Calculated properties

| Crystal | Space group | System | experimental value | Method | Remark | Result |
|---|---|---|---|---|---|---|
| ZnCu2SiTeS3 | Cm, monoclinic | - | - | derived from AMSET without the carriers' screening of phonons (r²SCAN's bands fitted to HSE06's, with spin-orbit coupling), and from the phonons' Boltzmann equation (r²SCAN) | - | dimensionless figure of merit at 600 K, optimized over hole concentration, with the phonon thermal conductivity scaled from 300 K 0.38 |
| TlY2LiO | P4/mmm, tetragonal | - | - | r2SCAN meta-GGA | - | ρ_calc 6.93 g/cm³; energy relative to competing phases -18 meV atom⁻¹; E_coh 4.51 eV atom⁻¹; DOS(EF) 0.20 per eV per atom |
| brownmillerite barium indium oxide | - | - | - | r²SCAN+rVV10 | - | ρ_calc 6.40 g/cm³; energy relative to competing phases 10 meV atom⁻¹; E_coh 5.04 eV atom⁻¹ |
| Zr3O3N2 | Cmcm | - | - | r2SCAN meta-GGA | - | bulk modulus K 184 GPa |
| ordered Mg0.5Cd0.5SnP2 | I-4, tetragonal | temperature: 300, mass of: Cd, mass: 300.0 | - | Boltzmann equation in r²SCAN+rVV10, with Cd's mass set to 300 | - | directionally averaged κL at 300 K from the r2SCAN phonon BTE with one element's mass altered 8.76 W/mK; lattice thermal conductivity along the most conductive direction at 300 K (BTE, r2SCAN, atomic mass of one element changed) 9.27 W/mK; minimum over directions of the lattice thermal conductivity κl at 300 K from r2SCAN Boltzmann transport with mass substitution on one element 7.73 W/mK; κ_lat anisotropy ratio (max/min) at 300 K from the r2SCAN phonon BTE with mass substitution on a single element 1.20; isotopically pure average lattice thermal conductivity at 300 K (r2SCAN, BTE, one element's mass changed) 9.33 W/mK; r²SCAN BTE mode-averaged phonon linewidth normalized by frequency at 300 K with mass substitution on one element 0.60 % |
| AgSbTe2 | R-3m | - | - | r²SCAN+rVV10 | - | majority-minus-minority spin polarisation of the current 0.00 %; Fermi velocity (RMS average) 5.63 10⁵ m/s; ωp,min over all directions 2.78 eV; ρ0λ 38.1 10⁻¹⁶ Ω m²; best-axis ρλ product 38.0 10⁻¹⁶ Ω m²; (ρλ)_max (worst axis) 38.3 10⁻¹⁶ Ω m² |
| Ta5W5Mo2 | C2/m | - | - | r2SCAN meta-GGA | - | modulus of rigidity 101 GPa; E-modulus 269 GPa |
| Zr3Ge | P42/n, tetragonal | - | - | r2SCAN meta-GGA | - | bulk modulus K 116 GPa |
| ordered Ba0.5Ca0.5TiO3 | Amm2, orthorhombic | - | - | HSE06 hybrid DFT | - | calculated bandgap 3.7 eV |
| Pd7La3Ge4 | C2/m, monoclinic | - | - | r2SCAN meta-GGA | - | intermediate-to-maximum principal plasma frequency ratio 0.84; solar absorptance of a flat surface 46 %; visible light transmittance of a film 10 nm thick 27 %; localised surface plasmon Q factor (−ε1/ε2) for 633 nm light 0.00; R at 633 nm 48 %; reflectivity difference ΔR between polarisations at λ = 633 nm 11 points |
| Ag2BeGeSe4 | I-4 | - | - | r²SCANh | - | calculated Eg^dir 1.77 eV; calculated Eg^SOC 1.72 eV; ρ_calc 5.55 g/cm³; energy relative to competing phases 4 meV atom⁻¹ |
| Mn3FeAl4 | P4/mmm | - | - | r2SCAN meta-GGA | - | width of the spectral range with hyperbolic behavior 0.00 eV; C* 4; CIE L* 76; a* (+ red, − green) 2; CIE b* 3; smallest eigenvalue of the plasma frequency tensor 3.25 eV |
| Ga2Sr3O6 | R-3m, rhombohedral | - | - | r2SCAN meta-GGA | - | atomic volume 16 Å^3/atom |
| (10-11)-oriented ZnSr2SbP surface | P-6m2, hexagonal | - | - | r²SCAN+rVV10 | - | surface energy σ 0.4 J/m2 |
| ReSi | P213 | (201) surface | - | r2SCAN meta-GGA | - | WF 4.8 eV |
| Ti4SiN2 | Cmcm | - | - | r2SCAN meta-GGA | - | ρ(300 K) for 8 nm × 8 nm wire (r2SCAN, SOC-corrected where applicable) 37.1 uOhm cm; electron Drude lifetime τD at T = 300 K from r2SCAN, with spin–orbit correction if any 11.2 fs; phonon-limited electrical resistivity at 77 K from the Ziman formula 3.74 uOhm cm; Drude plasma frequency from r2SCAN, SOC-corrected where applicable 3.04 eV; temperature coefficient of the phonon-limited resistivity at 300 K (r2SCAN, with any spin-orbit correction) 0.433 % per K; r2SCAN electrical resistivity anisotropy ratio (max/min, including any SOC correction) 3.40 |
| CdGa4P4S | R3m | - | - | HSE06+D3 | - | atomic volume 21 Å^3/atom |
| silver sesquioxide (Ag2O3) | Fdd2, orthorhombic | - | - | Boltzmann equation in r²SCAN | - | wave-like tunneling fraction of the lattice thermal conductivity at 300 K from the Boltzmann transport equation with r2SCAN 1.60 %; κL anisotropy (max/min) at 300 K from the r²SCAN phonon BTE 2.59; minimum over directions of the lattice thermal conductivity κl at 300 K from r2SCAN Boltzmann transport 12.98 W/mK; average phonon linewidth-to-frequency ratio at 300 K from the Boltzmann transport equation with r2SCAN 0.54 %; r2SCAN BTE lattice thermal conductivity at 300 K, averaged over x, y and z 23.58 W/mK; r²SCAN κl,avg at T = 300 K and grain size d = 20 nm 5.4 W/mK |
| ordered Mg0.75Zn0.25S | Pmn21, orthorhombic | - | - | DD-r²SCANH with spin-orbit coupling | - | calculated bandgap 5.3 eV |
| Cd4SeS3 | Pmn21 | - | - | the Bethe-Salpeter equation for an X-ray absorption spectrum (on r²SCAN's bands) | at one of S's 2 sites | X-ray absorption cross section at the first maximum of the sulfur K edge from the Bethe–Salpeter equation 0.28 Mb |
| bismuth monotelluride (BiTe) | P-3m1, trigonal | - | - | r²SCAN+D4 | - | modulus of rigidity 18 GPa; E-modulus 44 GPa |
| RbSb | P212121 | - | band gap 0.88 eV | HSE06 hybrid DFT | - | calculated Eg^dir 1.09 eV |
| In2GeTe | I-42d, tetragonal | gap: HSE06, wavelength: 589, thickness: 500 | - | r²SCAN with independent particles and HSE06's gap, where absorption reaches 1 per μm | - | photon energy at which the absorption coefficient reaches 1 μm⁻¹ 0.51 eV |
| InYN2 | Pna21, orthorhombic | - | - | AMSET (on r²SCAN's bands) | - | electron mobility in the photodiode 111.2 cm²/Vs; μp in the photodiode 1.5 cm²/Vs |
| ZnSb2O6 | P42/mnm | - | - | r2SCAN meta-GGA | - | ε(0) 12 |
| trirutile magnesium antimonate | - | - | - | Boltzmann equation in r²SCAN | - | relative coherence contribution to the lattice thermal conductivity at 300 K (r2SCAN) 1.03 %; κL anisotropy (max/min) at 300 K from the r²SCAN phonon BTE 1.20; minimum over directions of the lattice thermal conductivity κl at 300 K from r2SCAN Boltzmann transport 27.52 W/mK; r2SCAN average phonon linewidth-to-frequency ratio at 300 K 0.7 %; r2SCAN BTE lattice thermal conductivity at 300 K, averaged over x, y and z 29.33 W/mK |
| K3BrCl2 | P-3m1, trigonal | - | - | HSE06 hybrid DFT | - | calculated Eg^dir 5.86 eV |
| yttrium cyanamide (Y2(CN2)3) | R-3c, rhombohedral | - | - | HSE06 hybrid DFT | - | calculated Eg^dir 5.34 eV; ρ_calc 2.77 g/cm³; energy relative to competing phases -177 meV atom⁻¹ |
| Ti5Si3 | P63/mcm | - | - | r2SCAN meta-GGA | - | width of the spectral range with hyperbolic behavior 0.00 eV; C* 6; CIE L* 79; a* (+ red, − green) 1; CIE b* 6; smallest eigenvalue of the plasma frequency tensor 2.23 eV |
| In3ZnCo2Sc3 | P-62m, hexagonal | gap: HSE06, wavelength: 248, period: 100, width: 30, height: 150 | - | Meep, on r²SCAN | - | ER of the wire-grid polarizer (WGP) at 248 nm 24.7 dB; WGP transmittance at 248 nm 48 % |
| cubic zirconium oxide sulfide | - | - | density 4.87 g/cm³ (cubic) | r²SCAN+rVV10 | - | ρ_calc 4.98 g/cm³; energy relative to competing phases -46 meV atom⁻¹; E_coh 6.81 eV atom⁻¹ |
| Zr3SiC2 | P63/mmc | - | - | r2SCAN meta-GGA | - | ρ_calc 5.93 g/cm³; energy relative to competing phases 76 meV atom⁻¹; E_coh 7.07 eV atom⁻¹; DOS(EF) 0.28 per eV per atom |